Calculated properties

DFT (r2SCAN) run on LiLaC₂N₄ in No. 11 finished: net magnetic moment μ = 0.00 μB/atom
r2SCAN+rVV10 run on ZrOTe in No. 129 finished: net magnetic moment μ = 0.00 μB/atom
r2SCAN+rVV10 run on spinel Zr₂CuS₄ finished: net magnetic moment μ = 0.00 μB/atom
DFT (r2SCAN) run on Mn₃GeO₆ in No. 146 (remark: the magnetic order is undecided) finished: net magnetic moment μ = 0.00 μB/atom
r2SCAN+rVV10 run on HgCu₂SiSe₂S₂ in No. 5 finished: net magnetic moment μ = 0.00 μB/atom
DFT (r2SCAN) run on FeVO4 in Cmcm finished: net magnetic moment μ = 0.00 μB/atom
DFT (r2SCAN) run on Ba3Sn2 in P4/mbm (remark: the magnetic order is undecided) finished: net magnetic moment μ = 0.09 μB/atom
DFT (r2SCAN) run on Mo₃Li₂S₄ in No. 1 finished: net magnetic moment μ = 0.00 μB/atom
r2SCAN+D4 run on C₁₄S₄F₈ in No. 14 finished: net magnetic moment μ = 0.00 μB/atom
r2SCAN+rVV10 run on In2VTe4 in P-3m1 (remark: the magnetic order is undecided) finished: net magnetic moment μ = 0.00 μB/atom
DFT (r2SCAN) run on Al₆Ga₂Fe in No. 189 finished: net magnetic moment μ = 0.00 μB/atom
r2SCAN+rVV10 run on In₂Ti₅Sb in No. 140 finished: net magnetic moment μ = 0.00 μB/atom
DFT (r2SCAN) run on TaTiN in No. 156 finished: net magnetic moment μ = 0.00 μB/atom
DFT (r2SCAN) run on Ca2Cu2Si in Immm finished: net magnetic moment μ = 0.00 μB/atom
DFT (r2SCAN) run on Mg₃SiO₄F₂ norbergite finished: net magnetic moment μ = 0.00 μB/atom
hybrid DFT (HSE06) run on Mg4VO5 in C2/m finished: net magnetic moment μ = 0.00 μB/atom
DFT (r2SCAN) run on Cu₆SrAs₄ in No. 139 finished: net magnetic moment μ = 0.00 μB/atom
DFT (r2SCAN) run on Pd7Se4 in P21212 finished: net magnetic moment μ = 0.00 μB/atom
DFT (r2SCAN) run on TiAl3-type Ni₃Ta finished: net magnetic moment μ = 0.00 μB/atom
DFT (r2SCAN) run on AlGaFe in No. 107 finished: net magnetic moment μ = 0.00 μB/atom
DFT (r2SCAN) run on Al₃PdLi₄ in No. 115 finished: net magnetic moment μ = 0.00 μB/atom
r2SCAN+rVV10 run on InCdAgS₃ in No. 9 finished: net magnetic moment μ = 0.00 μB/atom
DFT (r2SCAN) run on AcB₆ in No. 221 finished: net magnetic moment μ = 0.00 μB/atom
DFT (r2SCAN) run on V₂BaO₆ in No. 21 finished: net magnetic moment μ = 0.00 μB/atom